Simulation summary

At the r2SCAN meta-GGA level, InCo₂Mg₆ (space group Immm, #71) shows a worst-axis ρ0λ of 24.3 ×10⁻¹⁶ Ω m² and a current spin polarisation P of 76 %.
According to r2SCAN+U, Cr₃CuO₈ (space group C2/m, #12) has an effective mass of holes at 10° to the bc-plane normal of 1.4 m0, a b-axis hole mass mh,b of 2.6 m0 and a hole effective mass at 10° from the c axis of 16 m0.